Simulation summary

formula; symmetry; method; result
Ca2 In1 Zn6; P3̄m1, trigonal; r²SCAN; "mean Bader basin volume (Ca) 14.6 Å³; mean Bader basin volume (Zn) 19.5 Å³; mean Bader basin volume (In) 28.4 Å³"
Ca1 Cl4 Mg1; P2/m, monoclinic; r²SCAN+rVV10; "hole density of states mass 2.5 m_e; effective density of valence states at 300 K 1e+20 per cm³; distance to the next valence band 0.31 eV"
norsethite barium magnesium carbonate; R3̄c, rhombohedral; r²SCAN shifted to the HSE06 gap; "onset of direct absorption at 1 per μm 7.26 eV; theoretical onset above band gap 0.98 eV; onset of direct absorption at 10 per μm 7.98 eV; direct absorption at 589 nm 0.00 per μm; efficiency of an ideal solar cell 0.5 μm thick by direct absorption 0.0 %"
Ba1 Cu1 O7 P2; P1̄, triclinic; r²SCAN+U; "nearest neighbours (P–O) 1.49 Å; nearest neighbours (Cu–O) 1.95 Å; nearest neighbours (Ba–O) 2.70 Å"
Cr7TiO12; P1; r²SCAN+U; "elastic constant (C44) 84.7 GPa; elastic constant (C55) 98.9 GPa; elastic constant (C66) 143 GPa; elastic constant (C14) -0.7 GPa; elastic constant (C15) 1.4 GPa; elastic constant (C16) -3.2 GPa"
As2 Cl4 F6; P4/n, tetragonal; r²SCAN; r2SCAN gap without the coupling 3.67 eV
C₁₄H₁₁NO₂; P1̄, triclinic; r²SCAN+rVV10; "elastic constant (C44) 13.9 GPa; elastic constant (C55) 12.2 GPa; elastic constant (C66) 10.0 GPa; elastic constant (C14) -1.7 GPa; elastic constant (C15) 7.1 GPa; elastic constant (C16) -2.6 GPa"
Pt2Sn; Pnma; r²SCAN; states at Fermi level with spin-orbit coupling 0.28 per eV per atom